crystal & space group & system & theory & remark & result \\
\hline
hexagonal Ge3N4 & No. 176 & β-Si3N4-type structure, in tension along [0001], other stresses relaxed & GGA-PBEsol & the same calculation in r2SCAN missed its lab check & ideal tensile strength (ITS, first local maximum in true stress) 34.7 GPa \\
GaAs & No. 216 & ordered Mn-for-Ga substitution (1 per 8 Ga sites), neutral Ga7MnAs8 cell of symmetry F-43m, in tension along [111], other stresses relaxed & HSE06 on r²SCAN geometries & not checked against measurements; a rough estimate, from a coarse k-mesh; earlier instabilities weren't tested & ideal tensile strength (ITS) estimate at the critical strain from r2SCAN 12.3 GPa \\
substitutionally Mg-doped Σ5 (310)[001] symmetric tilt GB in fcc Cu & - & one Mg atom per 0.20 nm² of boundary, pulled along its normal at 0 K with the lateral lattice held, 40-site bicrystal 3.6 Å across at its narrowest with boundaries 12 Å apart & GGA-PBEsol & not checked against measurements; usually a few % past an instability & theoretical strength σth (maximum normal stress in tension) 16.2 GPa \\
Ru & Fm-3m & in tension along [210], other stresses relaxed & r²SCAN & this method missed its lab check; in r2SCAN an instability sets in before the peak & ideal tensile strength (ITS, first local maximum in true stress) 41.4 GPa; ratio of theoretical strength to Young's modulus (σth/E) 0.096 \\
cubic InAs & No. 216 & under a constant hydrostatic pressure of 8 GPa, in tension along [111], other stresses relaxed, stress and strain counted from the hydrostatic state & HSE06 on r²SCAN geometries & not checked against measurements; a rough estimate, from a coarse k-mesh & ideal tensile strength (ITS) estimate at the critical strain from r2SCAN 21.2 GPa \\
TiN & No. 225 & ordered Hf-for-Ti substitution (1 per 8 Ti sites), neutral Ti7HfN8 cell of symmetry Fm-3m, in tension along [100], other stresses relaxed & GGA-PBEsol & not checked against measurements; earlier instabilities weren't tested; the pure host has one before its peak & ideal tensile strength (ITS, first local maximum in true stress) 34.5 GPa; engineering strain corresponding to the ideal tensile strength 13.7 %; change in ideal tensile strength relative to the pure host -2.9 % \\